First-principles data

At the transition-state theory on r²SCAN+rVV10 level, the reaction HfCl3* → HfCl2* + Cl* (further dissociation; following HfCl4 → HfCl3* + Cl*; the grafted Hf is bonded to two Ge of the surface) on bare Ge(100), with buckled dimers (p(2×2)) (1.28 nm² cell) (remark: not checked against measurements) shows a log10 of the rate constant of crossing the barrier in s⁻¹ (100 °C) of -8.3, a log10 of the rate constant of crossing the barrier in s⁻¹ (200 °C) of -3.8, a log10 of the rate constant of crossing the barrier in s⁻¹ (300 °C) of -0.8 and a log10 of the rate constant of crossing the barrier in s⁻¹ (400 °C) of 1.2. According to transition-state theory on r²SCAN+rVV10, the reaction Br* + H* → HBr(g) (recombinative desorption) at an atom of a step's edge and the lower terrace's nearest (Si-Br and C-H) on 4H-SiC(000-1) with bilayer-height steps and H termination away from the reaction site (2.62 nm² cell) (remark: this method missed its lab check on barriers; a spin crossing wasn't calculated; the products lie above the transition state) has a log10 of the rate constant of crossing the barrier in s⁻¹ (1100 °C) of 0.3, a log10 of the rate constant of crossing the barrier in s⁻¹ (1350 °C) of 2.6 and a log10 of the rate constant of crossing the barrier in s⁻¹ (1600 °C) of 4.3. According to transition-state theory on rev-vdW-DF2//r²SCAN+rVV10, the reaction SiH3CH3(g) → SiH2CH3* + H* (dissociative adsorption; SiH2CH3 goes to the Si rest atom and H to the Si adatom) at an adatom and the nearest rest atom (bare Si and bare Si) on 2×2 adatom structure of clean Si(111) (1.54 nm² cell) (remark: r2SCAN+rVV10 missed its lab check on barriers) has a log10 of the rate constant of crossing the barrier in s⁻¹ (from the adsorbed state, 800 °C) of 8.3. At the transition-state theory on HSE06-D3(BJ)//r²SCAN+rVV10 level, the reaction O-HfBr3* + H2O → O-HfBr2(OH)* + HBr (co-reactant's ligand exchange; following O-H* + HfBr4 → O-HfBr3* + HBr; the grafted Hf is bonded to two O and one OH of the surface) on hydroxylated monoclinic HfO2(-111) with 2.3 terminal and 2.3 bridging OH/nm² (1.31 nm² cell) (remark: r2SCAN+rVV10 missed its lab check on barriers; a higher saddle may lie on the way; a lower path may exist; other bonds change too; the barrier may be largely the molecule's release from another site; the products lie above the transition state) shows a log10 of the rate constant of crossing the barrier in s⁻¹ (from the adsorbed state, 100 °C) of -9.0, a log10 of the rate constant of crossing the barrier in s⁻¹ (from the adsorbed state, 200 °C) of -4.3, a log10 of the rate constant of crossing the barrier in s⁻¹ (from the adsorbed state, 300 °C) of -1.2 and a log10 of the rate constant of crossing the barrier in s⁻¹ (from the adsorbed state, 400 °C) of 1.0. At the transition-state theory on ωB97M-V//r²SCAN+rVV10 with a CCSD(T) cluster correction level, the etch step (*NH)(*O)2SiF + HF(g) + H2O(g) → (*O)2SiF2···*NH2 + H2O(g) (HF adding across the Si-N back bond, with H2O as the proton's relay; NH in place of one of the site's O neighbours) on hydroxylated α-cristobalite SiO2(101) with 4.9 single silanols per nm² (1.63 nm² cell) (remark: r2SCAN+rVV10 missed its lab check on barriers) shows a log10 of the rate constant of crossing the barrier in s⁻¹ (from the adsorbed state, 25 °C) of -5.8, a log10 of the rate constant of crossing the barrier in s⁻¹ (from the adsorbed state, 250 °C) of 1.6 and a log10 of the rate constant of crossing the barrier in s⁻¹ (from the adsorbed state, 600 °C) of 5.5. At the transition-state theory on r²SCAN+rVV10 level, the reaction SiCl3* + H* → SiCl2* + HCl(g) (elimination from an adsorbed fragment; the group's Cl leaves with the other site's H, and its Si atom bonds to that site) at neighbouring atoms of two dimers in one row (Ge-SiCl3 and Ge-H) on otherwise H-covered Si(001)-2×1 (2.36 nm² cell) (remark: not checked against measurements) shows a log10 of the rate constant of crossing the barrier in s⁻¹ (400 °C) of -7.1, a log10 of the rate constant of crossing the barrier in s⁻¹ (600 °C) of -2.3, a log10 of the rate constant of crossing the barrier in s⁻¹ (800 °C) of 0.7 and a log10 of the rate constant of crossing the barrier in s⁻¹ (1000 °C) of 2.8. At the transition-state theory on r²SCAN+rVV10 level, the reaction H* + H* → H2(g) (recombinative desorption) at the two atoms of one dimer (Si-H and Si-H) on otherwise clean Si(001)-2×1, with one Sn atom just under the site (2.36 nm² cell) (remark: this method missed its lab check on barriers) shows a log10 of the rate constant of crossing the barrier in s⁻¹ (400 °C) of -4.6, a log10 of the rate constant of crossing the barrier in s⁻¹ (600 °C) of -0.4, a log10 of the rate constant of crossing the barrier in s⁻¹ (800 °C) of 2.2 and a log10 of the rate constant of crossing the barrier in s⁻¹ (1000 °C) of 4.0. According to transition-state theory on ωB97M-V//r²SCAN+rVV10, the etch step *NH2 + *NH → *N + NH3(g) (NH3 forming from NH2 and a neighbouring NH; once the site has reacted with 3 HCl) on adsorbate-free β-Si3N4(0001) (1.50 nm² cell) (remark: not checked against measurements; the initial surface may have a lower form; the products lie above the transition state; the surface is metastable, as it has a lower form) has a log10 of the rate constant of crossing the barrier in s⁻¹ (25 °C) of -4.1, a log10 of the rate constant of crossing the barrier in s⁻¹ (250 °C) of 3.3 and a log10 of the rate constant of crossing the barrier in s⁻¹ (600 °C) of 7.3. At the transition-state theory on ωB97M-V//r²SCAN+rVV10 level, the reaction O-H* + SiCl4 → O-SiCl3* + HCl (first ligand exchange) on hydroxylated α-Al2O3(0001), with 15.3 bridging OH per nm² (1.37 nm² cell) (remark: r2SCAN+rVV10 missed its lab check on barriers) shows a log10 of the rate constant of crossing the barrier in s⁻¹ (from the adsorbed state, 300 °C) of 5.1 and a log10 of the rate constant of crossing the barrier in s⁻¹ (from the adsorbed state, 400 °C) of 6.1. According to transition-state theory on rev-vdW-DF2//r²SCAN+rVV10, the reaction Ga (adatom) + Al (top layer) → Ga (top layer) + Al (adatom) (an adatom's exchange into the top layer) on clean AlN(10-10) surface (1.23 nm² cell) (remark: not checked against measurements) has a log10 of the rate constant of crossing the barrier in s⁻¹ (1100 °C) of 3.6, a log10 of the rate constant of crossing the barrier in s⁻¹ (1350 °C) of 5.0 and a log10 of the rate constant of crossing the barrier in s⁻¹ (1600 °C) of 6.0. At the transition-state theory on rev-vdW-DF2//r²SCAN+rVV10 level, the reaction H* + H* → H2(g) (recombinative desorption) at neighbouring atoms of two dimers in one row (Ge-H and Ge-H) on otherwise clean Ge0.875Sn0.125(001)-(2×1) strained to the Ge lattice constant (−1.9%) (2.56 nm² cell) (remark: r2SCAN+rVV10 missed its lab check on barriers; a state with two lone dangling bonds may have a lower, spin-polarized form; one random arrangement of the alloy) shows a log10 of the rate constant of crossing the barrier in s⁻¹ (300 °C) of 4.1, a log10 of the rate constant of crossing the barrier in s⁻¹ (400 °C) of 5.4 and a log10 of the rate constant of crossing the barrier in s⁻¹ (500 °C) of 6.4. At the transition-state theory on HSE06-D3(BJ)//r²SCAN+rVV10 level, the reaction NH2* + H* → NH* + H2(g) (elimination from an adsorbed fragment; the group's H leaves with the other site's H) at two neighbouring top atoms (In-NH2 and In-H) on H-passivated InN(0001), except at the reaction site (H on three top atoms in four, 1.30 nm² cell) (remark: not checked against measurements; the surface rearranged as it relaxed) shows a log10 of the rate constant of crossing the barrier in s⁻¹ (400 °C) of -0.4, a log10 of the rate constant of crossing the barrier in s⁻¹ (550 °C) of 2.1 and a log10 of the rate constant of crossing the barrier in s⁻¹ (700 °C) of 3.8. According to transition-state theory on r²SCAN+rVV10, the reaction Si2H6(g) → SiH3* + SiH3* (dissociative adsorption; SiH3 goes to the Si atom and SiH3 to the Ge atom) at the two atoms of one dimer (bare Si and bare Ge) on hydrogen-covered Si0.75Ge0.25 (001) surface with 2×1 periodicity, apart from the reaction site, with in-plane lattice constrained to silicon (ε = −1.0%) (2.36 nm² cell) (remark: this method missed its lab check on barriers; one random arrangement of the alloy) has a log10 of the rate constant of crossing the barrier in s⁻¹ (from the adsorbed state, 800 °C) of 9.6 and a log10 of the rate constant of crossing the barrier in s⁻¹ (from the adsorbed state, 1000 °C) of 10.1. At the transition-state theory on ωB97M-V//r²SCAN+rVV10 level, the reaction O-TaCl4* + H2O → O-TaCl3(OH)* + HCl (co-reactant's ligand exchange; following O-H* + TaCl5 → O-TaCl4* + HCl; the grafted Ta is bonded to one O and one OH of the surface) on amorphous InGaZnO4 with 6.9 OH/nm² (1.16 nm² cell) (remark: r2SCAN+rVV10 missed its lab check on barriers; a higher saddle may lie on the way; one patch of a glass that a learned potential made; other bonds change too) shows a log10 of the rate constant of crossing the barrier in s⁻¹ (from the adsorbed state, 100 °C) of -2.6, a log10 of the rate constant of crossing the barrier in s⁻¹ (from the adsorbed state, 200 °C) of 1.0, a log10 of the rate constant of crossing the barrier in s⁻¹ (from the adsorbed state, 300 °C) of 3.3 and a log10 of the rate constant of crossing the barrier in s⁻¹ (from the adsorbed state, 400 °C) of 5.0. At the transition-state theory on RPBE//r²SCAN+rVV10 level, the reaction Sb (second layer) + Ge (top layer) → Sb (top layer) + Ge (second layer) (direct exchange between the top two layers; the two bonded atoms swap places directly, with no adatom or vacancy to help) on clean Si(001)-2×1, with its top layer of Ge (2.36 nm² cell) (remark: not checked against measurements; its electronic state is in doubt) shows a log10 of the rate constant of crossing the barrier in s⁻¹ (400 °C) of 7.7, a log10 of the rate constant of crossing the barrier in s⁻¹ (600 °C) of 9.0, a log10 of the rate constant of crossing the barrier in s⁻¹ (800 °C) of 9.9 and a log10 of the rate constant of crossing the barrier in s⁻¹ (1000 °C) of 10.4. According to transition-state theory on RPBE//r²SCAN+rVV10, the reaction H* + H* → H2(g) (recombinative desorption) at neighbouring atoms of two dimers in one row (Ge-H and Ge-H) on otherwise clean Ge(001)-2×1, with one P atom as the first atom's partner in its dimer (2.56 nm² cell) (remark: r2SCAN+rVV10 missed its lab check on barriers) has a log10 of the rate constant of crossing the barrier in s⁻¹ (300 °C) of 1.7, a log10 of the rate constant of crossing the barrier in s⁻¹ (400 °C) of 3.4 and a log10 of the rate constant of crossing the barrier in s⁻¹ (500 °C) of 4.7. According to transition-state theory on r²SCAN+rVV10, the ligand transfer F* + Hhfac → hfac* + HF, which hands hfac to the added Hf atom (originally bonded to 6 F) on HfF4(100) with a single extra HfF4 formula unit (1.52 nm² cell) (remark: this method missed its lab check on barriers; a lower path may exist; the products lie above the transition state) has a log10 of the rate constant of crossing the barrier in s⁻¹ (from the adsorbed state, 150 °C) of 3.1, a log10 of the rate constant of crossing the barrier in s⁻¹ (from the adsorbed state, 250 °C) of 5.0 and a log10 of the rate constant of crossing the barrier in s⁻¹ (from the adsorbed state, 350 °C) of 6.2. According to transition-state theory on HSE06-D3(BJ)//r²SCAN+rVV10 with a ωB97M-V cluster correction, the reaction Cl* + H* → HCl(g) (recombinative desorption) at two bonded surface atoms (Ge-Cl and Sn-H) on otherwise H-covered Ge(110) (1.36 nm² cell) (remark: r2SCAN+rVV10 missed its lab check on barriers) has a log10 of the rate constant of crossing the barrier in s⁻¹ (300 °C) of -4.6, a log10 of the rate constant of crossing the barrier in s⁻¹ (400 °C) of -2.0 and a log10 of the rate constant of crossing the barrier in s⁻¹ (500 °C) of 0.0. At the transition-state theory on rev-vdW-DF2//r²SCAN+rVV10 level, the etch step *RuO + *F → RuOF(g) (the Ru is an adatom, and takes F from the terrace) on Ru(0001) with its terrace covered by 1.0 F per nm² (1.01 nm² cell) (remark: not checked against measurements; a higher saddle may lie on the way; the products lie above the transition state; the saddle may be that of another motion) shows a log10 of the rate constant of crossing the barrier in s⁻¹ (25 °C) of 7.7, a log10 of the rate constant of crossing the barrier in s⁻¹ (250 °C) of 10.0 and a log10 of the rate constant of crossing the barrier in s⁻¹ (600 °C) of 11.3. According to transition-state theory on rev-vdW-DF2//r²SCAN+rVV10, the etch step *CuI + *I → CuI2(g) (the Cu is an adatom, and takes I from the terrace) on Cu(100) with its terrace covered by 1.0 I per nm² (1.01 nm² cell) (remark: not checked against measurements; a higher saddle may lie on the way; the products lie above the transition state) has a log10 of the rate constant of crossing the barrier in s⁻¹ (25 °C) of 9.7, a log10 of the rate constant of crossing the barrier in s⁻¹ (250 °C) of 10.7 and a log10 of the rate constant of crossing the barrier in s⁻¹ (600 °C) of 11.3. At the transition-state theory on rev-vdW-DF2//r²SCAN+rVV10 level, the etch step *NiCl + *Cl → NiCl2(g) (the Ni is an adatom, and takes Cl from the terrace) on NiAl(110) with 1.1 Cl per nm² on the terrace (0.92 nm² cell) (remark: not checked against measurements; the products lie above the transition state; the saddle may be that of another motion) shows a log10 of the rate constant of crossing the barrier in s⁻¹ (25 °C) of 11.2, a log10 of the rate constant of crossing the barrier in s⁻¹ (250 °C) of 11.9 and a log10 of the rate constant of crossing the barrier in s⁻¹ (600 °C) of 12.3. According to transition-state theory on RPBE//r²SCAN+rVV10, the reaction In (adatom) + Al (top layer) → In (top layer) + Al (adatom) (an adatom's exchange into the top layer) on clean AlAs(110) surface (1.36 nm² cell) (remark: not checked against measurements) has a log10 of the rate constant of crossing the barrier in s⁻¹ (400 °C) of 1.1, a log10 of the rate constant of crossing the barrier in s⁻¹ (550 °C) of 3.2 and a log10 of the rate constant of crossing the barrier in s⁻¹ (700 °C) of 4.7. At the transition-state theory on RPBE//r²SCAN+rVV10 level, the ligand transfer F* + AlCl(CH3)2 → Cl* + AlF(CH3)2, which hands Cl to a top Zn atom (originally bonded to 5 F) on ZnF2(110) (1.65 nm² cell) (remark: r2SCAN+rVV10 missed its lab check on barriers; a higher saddle may lie on the way; a lower path may exist; the products lie above the transition state) shows a log10 of the rate constant of crossing the barrier in s⁻¹ (from the adsorbed state, 150 °C) of 7.4, a log10 of the rate constant of crossing the barrier in s⁻¹ (from the adsorbed state, 250 °C) of 8.3 and a log10 of the rate constant of crossing the barrier in s⁻¹ (from the adsorbed state, 350 °C) of 9.0. At the transition-state theory on ωB97M-V//r²SCAN+rVV10 level, the reaction N-H* + Hf(NMe2)4 → N-Hf(NMe2)3* + HNMe2 (first ligand exchange) on AlN(10-10) fully covered by NH2 on the top Al sites and H on the top N sites, one per site (0.93 nm² cell) (remark: r2SCAN+rVV10 missed its lab check on barriers; a higher saddle may lie on the way; crowded by its periodic images) shows a log10 of the rate constant of crossing the barrier in s⁻¹ (from the adsorbed state, 100 °C) of 5.0, a log10 of the rate constant of crossing the barrier in s⁻¹ (from the adsorbed state, 200 °C) of 6.7, a log10 of the rate constant of crossing the barrier in s⁻¹ (from the adsorbed state, 300 °C) of 7.7 and a log10 of the rate constant of crossing the barrier in s⁻¹ (from the adsorbed state, 400 °C) of 8.5. According to transition-state theory on r²SCAN+rVV10, the ligand transfer F* + Hhfac → hfac* + HF, which hands hfac to a top Ga atom (originally bonded to 3 F and 2 O) on fluorinated β-Ga2O3(010), with 11.6 F per nm² (1.37 nm² cell) (remark: this method missed its lab check on barriers; a lower path may exist; the products lie above the transition state; the surface is metastable, as it has a lower form) has a log10 of the rate constant of crossing the barrier in s⁻¹ (from the adsorbed state, 150 °C) of 5.2, a log10 of the rate constant of crossing the barrier in s⁻¹ (from the adsorbed state, 250 °C) of 6.6 and a log10 of the rate constant of crossing the barrier in s⁻¹ (from the adsorbed state, 350 °C) of 7.5. At the transition-state theory on rev-vdW-DF2//r²SCAN+rVV10 level, the ligand transfer F* + AlCl(CH3)2 → CH3* + AlFCl(CH3), which hands CH3 to a top Sc atom (originally bonded to 5 F) on ScF3(100) at its fivefold site (1.62 nm² cell) (remark: r2SCAN+rVV10 missed its lab check on barriers; a higher saddle may lie on the way; a lower path may exist; the barrier may be largely the molecule's release from another site; the products lie above the transition state) shows a log10 of the rate constant of crossing the barrier in s⁻¹ (from the adsorbed state, 150 °C) of 1.7, a log10 of the rate constant of crossing the barrier in s⁻¹ (from the adsorbed state, 250 °C) of 3.6 and a log10 of the rate constant of crossing the barrier in s⁻¹ (from the adsorbed state, 350 °C) of 4.8. At the transition-state theory on RPBE//r²SCAN+rVV10 level, the etch step *PtF3 + *F → PtF4(g) (the Pt is an adatom, and takes F from the terrace) on Pt(111) with 0.9 F per nm² on its terrace (1.07 nm² cell) (remark: not checked against measurements; its electronic state is in doubt; the products lie above the transition state) shows a log10 of the rate constant of crossing the barrier in s⁻¹ (25 °C) of 0.8, a log10 of the rate constant of crossing the barrier in s⁻¹ (250 °C) of 5.8 and a log10 of the rate constant of crossing the barrier in s⁻¹ (600 °C) of 8.5. According to transition-state theory on rev-vdW-DF2//r²SCAN+rVV10, the reaction P (adatom) + As (top layer) → P (top layer) + As (adatom) (an adatom's exchange into the top layer) on clean GaAs(110) surface (1.35 nm² cell) (remark: not checked against measurements; a lower path may exist) has a log10 of the rate constant of crossing the barrier in s⁻¹ (400 °C) of 8.2, a log10 of the rate constant of crossing the barrier in s⁻¹ (550 °C) of 8.9 and a log10 of the rate constant of crossing the barrier in s⁻¹ (700 °C) of 9.5. According to transition-state theory on rev-vdW-DF2//r²SCAN+rVV10, the reaction P (adatom) + Si (top layer) → P (top layer) + Si (adatom) (an adatom's exchange into the top layer) on clean strained Si(001)-(2×1), ε_∥ = −3.0% (2.22 nm² cell) (remark: not checked against measurements) has a log10 of the rate constant of crossing the barrier in s⁻¹ (400 °C) of 6.6, a log10 of the rate constant of crossing the barrier in s⁻¹ (600 °C) of 8.1, a log10 of the rate constant of crossing the barrier in s⁻¹ (800 °C) of 9.1 and a log10 of the rate constant of crossing the barrier in s⁻¹ (1000 °C) of 9.7. At the transition-state theory on r²SCAN+rVV10 level, the etch step *MoCl3 + *Cl → MoCl4(g) (the Mo is an adatom, and takes Cl from the terrace) on Mo(110) with its terrace covered by 3.6 Cl per nm² (1.12 nm² cell) (remark: not checked against measurements; the products lie above the transition state) shows a log10 of the rate constant of crossing the barrier in s⁻¹ (25 °C) of 2.4, a log10 of the rate constant of crossing the barrier in s⁻¹ (250 °C) of 7.1 and a log10 of the rate constant of crossing the barrier in s⁻¹ (600 °C) of 9.6.